Calculated properties

Compound & Space group & System & Method & Remark & Surface energy [J/m²] \\
\hline
Ni4 P2 Sr1 & Cmmm & (100) slab, 9.7 Å film & WC & doubtful: it includes the strain energy of another functional's geometry & 1.69 \\
Ti2Nb3Ru5 & C2/m & (100) surface, 6.5 Å film & DFT-HSE06 & doubtful: it includes the strain energy of another functional's geometry & 2.61 \\